First-principles data

formula; space group; case; method; remark; result; measured
B12Ti; Fm-3m, #225; -; LAK; -; D(E) averaged from about 0.4 eV below to about 0.4 eV above E_F 0.136 states/eV per atom; -
CoCr; Pnma, #62; at a pressure of 5 GPa; optB86b-vdW; -; D(E) averaged from about 0.2 eV below to about 0.2 eV above E_F 1.166 states/eV per atom; -
BBaCaO6Ru; F-43m, #216; -; HSE06; not the ground state; E_form -1.64 eV per atom; -
Au9MnNi2; P4/mmm, #123; -; PET-OMat-S (machine-learned potential); -; E_form 0.02 eV per atom; -
Ag2Au3BaMg; C2, #5; -; MACE-MPA-0 (machine-learned potential); -; lowest optical-branch frequency at the BZ center (negative for an imaginary mode) 39.53 1/cm; -
Sb4S3; R-3m; -1.5% biaxial strain in the (0001) plane; HSE06+D3(BJ); -; D(E) averaged from about 0.4 eV below to about 0.4 eV above E_F 0.073 states/eV per atom; -
AlAsO4; C222_1, #20; -1% (001) biaxial strain; HSEsol; -; computed minimum vertical band gap 6.144 eV; -
tetrataenite (FeNi); -; -; r²SCAN+rVV10; -; total magnetic moment per atom 1.76 μ_B/atom; Fe0.5Ni0.5 (alloy, Fm-3m): saturation moment per atom = 1.56 μB (single crystal, 300 K, disordered, volume magnetization)
Au5Cu3; I4mm, #107; -; vdW-DF-cx; -; D(E) averaged from about 0.2 eV below to about 0.2 eV above E_F 0.277 states/eV per atom; -
Ta2Ru4NiRh; P4/mmm; -; SevenNet-0 (machine-learned potential); -; "c44 29.67 GPa; polycrystalline Poisson's ratio ν (Hill average) 0.427; longitudinal sound velocity v_l (polycrystalline) 4.812 km/s; polycrystalline transverse sound velocity 1.714 km/s; Debye temperature Θ_D from the average sound velocity 237.7 K"; -
LaFeSi3; I4mm; -; MACE-MPA-0 (machine-learned potential); -; lowest optical-branch frequency at the BZ center (negative for an imaginary mode) 141.8 1/cm; -
Pb2GeO4; I4/mmm; at 16 GPa; r2SCAN; -; atomic volume 12.3 A^3/atom; -
L12 Ag3In; -; +3.6% uniaxial deformation along [111]; LAK; -; "D(E) averaged from about 0.2 eV below to about 0.2 eV above E_F 0.287 states/eV per atom; Fermi-surface average of v_F 12.83 10⁵ m/s"; -
AuCaSb; P6_3mc, #186; +2.4% (10-10) biaxial strain; PBEsol; -; "strain energy E_s 7.448 meV/atom; mean in-plane stress (negative in compression) 2.042 GPa"; -
GeSbZr6; Pm-3, #200; constrained to the Nb6GeSb lattice; PBEsol; -; D(E) averaged from about 0.2 eV below to about 0.2 eV above E_F 1.105 states/eV per atom; -
GeIr3; Pm-3m, #221; -; MS2; -; "D(E) averaged from about 0.2 eV below to about 0.2 eV above E_F 0.999 states/eV per atom; Fermi-surface average of v_F 2.744 10⁵ m/s"; -
Ag2AlTi; Fm-3m, #225; -; PBEsol+SOC; -; "D(E) averaged from about 0.2 eV below to about 0.2 eV above E_F 0.566 states/eV per atom; Fermi-surface average of v_F 3.998 10⁵ m/s"; -
Mo3Nb3W2; Immm, #71; +2% (001) biaxial strain; PET-OMat-S (machine-learned potential); -; atomic volume 17.0 A^3/atom; -
CsF7Y2; Cmmm, #65; -; HSE06; -; E_form -4.11 eV per atom; -
Ni2Ag2In5Bi; P3m1; -; BEEF-vdW; doubtful: it includes the strain energy of another functional's geometry; E_form 0.06 eV per atom; -
F2Fr3H; P-3m1, #164; -; r2SCAN; -; "c13 13.65 GPa; c33 26.43 GPa; c44 11.95 GPa; polycrystalline Poisson's ratio ν (Hill average) 0.287; longitudinal sound velocity v_l (polycrystalline) 2.159 km/s; polycrystalline transverse sound velocity 1.180 km/s"; -
OsAg2CuO4; P2/m; -; MACE-MPA-0 (machine-learned potential); doubtful: it relaxed to a cell whose proportions differ from the given one's by over 8%; compression modulus 85 GPa; -
LaAg5; F-43m; -; PET-OMAD-S (machine-learned potential); -; atomic volume 19.9 A^3/atom; -
CoRu4; Immm, #71; -; r2SCAN; -; atomic volume 13.0 A^3/atom; -
O6SrTeZr; P312, #149; at a pressure of 3 GPa; PBEsol; -; "hole effective mass (harmonic mean over directions) 5.865 m0; median optical transition energy E_med 8.774 eV"; -
Cd3HgS3Se; Imm2, #44; -; GW (G0W0@r²SCAN); -; computed electronic band gap 1.20 eV; -
Eu2H3F; P-3m1; -; r2SCAN; -; atomic volume 12.7 A^3/atom; -
GaHS; P1, #1; -; rev-vdW-DF2; -; atomic volume 19.2 A^3/atom; -
Au2ClI5Na4; C2/m, #12; -; PBEsol; -; m_e* 0.24 m0; -
CrNi9Sc2; P4/mmm, #123; constrained to the Sc2CrPt9 lattice; PBEsol+DMFT; -; "largest persistent d-electron local moment in the paramagnet 4.377 μB; largest instantaneous d-shell moment m_inst 4.459 μB"; -
PbSe5Zn4; I-4m2, #119; -; PBEsol; -; atomic volume 25.0 A^3/atom; -
GeSi6Sn; I-4, #82; -; r2SCAN; -; m_e* 0.27 m0; -